DFT results

K₂NaAlAs₂ (010) (Ibam), slab thickness = 7.6 Å by DFT (PBE) -> mean nearest-neighbor separation 2.872 angstrom, vertical distance between the film's topmost and bottommost nuclei 5.242 angstrom, minimum nearest-neighbour distance 2.565 angstrom
manganese diboride (P6/mmm), Ti_{Mn}, 1 out of 8 by DFT (PBEsol) -> density of states within about 0.4 eV of the Fermi energy 0.345 states/eV per atom, spin polarization near EF -10.10 %, cell spin magnetic moment 2.7 μB, maximum local spin moment 2.172 μB
TaMoN₂ (P-3m1), vanadium-on-Mo substitution (site 1 of 2), 1 out of 8 by DFT (PBE) -> density of states within about 0.4 eV of the Fermi energy 0.427 states/eV per atom
In2S3 (R-3c), (0001) surface, 11.6 Å film by PET-MAD-S 1.6+D3(BJ) (machine-learned potential) -> surface energy σ 0.34 J m⁻²
anti-litharge copper iodide by DFT-LDA -> directionally averaged hole effective mass (harmonic mean) 0.519 m_0; vs lab value: CuI (F-43m): hole mass = 1.4 m_e (from emission band temperature shift, exciton-electron collision emission)
Cd3ZnS2Se2 (Cm), (010) surface, 8.3 Å film by DFT-LDA -> CBM depth below vacuum 4.15 eV
GeSn5N8 (Pm) by PET-OMat-S (machine-learned potential) -> average volume per atom 16.1 Å3/atom
Cr3Ga (Pm-3n), Si substituting for Ga, 1 in 8 by DFT (PBEsol) -> a 4.524 angstrom, mean distance between the dopant and its 12 nearest neighbours 2.505 angstrom, change in average atomic volume -0.634 %
scandium (Fm-3m) by DFT-LDA -> density of states within about 0.2 eV of the Fermi energy 1.681 states/eV per atom, avg. Fermi velocity vF 2.953 10⁵ m/s
LaYO3 (R32), (10-10) surface, 5.2 Å film by r2SCAN meta-GGA -> computed minimum vertical band gap 2.707 eV
ordered W₀.₅Mo₀.₅O₃ (Pmn2₁), 2D form, 1 monolayer by rev-vdW-DF2 -> energy of cleavage 0.29 J m⁻²
zirconium dioxide (101) (P4₂/nmc), slab thickness = 11.8 Å by HSE06@PBE -> computed bandgap energy 5.73 eV; vs lab value: bulk ZrO2 (tetragonal, P42/nmc): band gap = 5.8 eV
WTiO4 (I-4m2) by DFT (PBEsol) -> lowest ω_opt(Γ) (< 0 if imaginary) 162.2 cm⁻¹
cadmium chloride, In_{Cd} in a sheet, 25% In-doped by PBEsol+D3 (remark: doubtful: the moment doesn't fit the electron count, so bands are partly filled on this k-mesh) -> cell spin magnetic moment 0.870 μB, maximum local spin moment 0.515 μB
Al4PAs2Sb (P-42m), neutral As vacancy, 64-atom cell, from the pure elements by r2SCAN meta-GGA -> ΔEf 3.85 eV
In₃AlGa₂Zn₃O₁₂ (Cm) by SevenNet-l3i5 (machine-learned potential) -> average volume per atom 12.0 Å3/atom
ordered Ga₀.₅Al₀.₅As (P3m1) by HSE06 hybrid DFT -> computed minimum vertical band gap 1.554 eV
4H-silicon carbide (P6₃mc), Vac_{C}⁰ (site 2 of 2), 72-atom host supercell, Si-rich regime by r2SCAN meta-GGA -> ΔEf 4.54 eV
SrAg₂As₂ (100) (P4/nmm), slab thickness = 4.4 Å by DFT-LDA (remark: doubtful: it includes the strain energy of another functional's geometry) -> surface energy σ 0.78 J m⁻²
ZrTiVN₃ (P3m1), Va_{N}⁰ (next to 3 V and 3 Zr), 24-atom host supercell, chemical potentials taken from the elemental phases by DFT-LDA (remark: doubtful: it includes the strain energy of another functional's geometry) -> ΔEf 3.16 eV
ZrTa2C3 (Immm) by DFT (PBE) -> average volume per atom 11.7 Å3/atom
gold monosulfide, (10-10) slab, thickness ≈ 10 Å by DFT (PBEsol) -> a 3.838 angstrom, b 6.787 angstrom, mean nearest-neighbor separation 2.365 angstrom, thickness excluding van der Waals radii 8.029 angstrom
GaSbTe3 (R3m), sheet, 2 layers by PBE+D3(BJ) (remark: doubtful) -> density of states within about 0.2 eV of the Fermi energy 0.302 states/eV per atom
wurtzite aluminum phosphide by r2SCAN+rVV10 -> average volume per atom 20.5 Å3/atom